Simulation summary

HfTaSi<sub>2</sub>C<sub>4</sub> (P3m1) by PET-OMat-S (machine-learned potential) -> bulk modulus 179 GPa
Ag<sub>6</sub>Cu (R-3) by GGA-PBEsol -> bulk modulus 123 GPa
Zr4Pd7Ge6 (Im-3m) by MACE-MPA-0 (machine-learned potential) -> bulk modulus 151 GPa
ordered Mg<sub>0.5</sub>Cd<sub>0.5</sub>Se (P-4m2) by HSE -> bulk modulus 49 GPa
WNbV2C3 (R3m) by MACE-MPA-0 (machine-learned potential) -> bulk modulus 288 GPa
GaAl4PSb4 (R3m) by MACE-MPA-0 (machine-learned potential) -> bulk modulus 57 GPa
Co<sub>4</sub>Pd<sub>3</sub> (R-3m) by SevenNet-l3i5 (machine-learned potential) -> bulk modulus 153 GPa
HfTiMoCo (P4mm) by PET-OMat-S (machine-learned potential) -> bulk modulus 163 GPa
Rh4PdSi2 (R-3m) by r²SCAN -> bulk modulus 196 GPa
TaNbCN (Cm) by SevenNet-l3i5 (machine-learned potential) -> bulk modulus 289 GPa
CoWAs<sub>2</sub> (P6<sub>3</sub>/mmc) by HSE -> bulk modulus 201 GPa
FeInSi<sub>2</sub> (Cmcm) by SevenNet-0 (machine-learned potential) (remark: doubtful: it relaxed to a cell whose proportions differ from the given one's by over 8%) -> bulk modulus 106 GPa
Mg<sub>4</sub>Ta<sub>2</sub>Pd<sub>3</sub>Ir<sub>3</sub> (P4/mmm) by r²SCAN -> bulk modulus 140 GPa
V5Cu (P4/mmm) by SevenNet-l3i5 (machine-learned potential) -> bulk modulus 149 GPa
MnCoF<sub>6</sub> (R-3) by GGA-PBEsol (remark: not the ground state) -> bulk modulus 30 GPa
SrMg<sub>2</sub>Pt (Cmcm) by PET-OMat-S (machine-learned potential) -> bulk modulus 40 GPa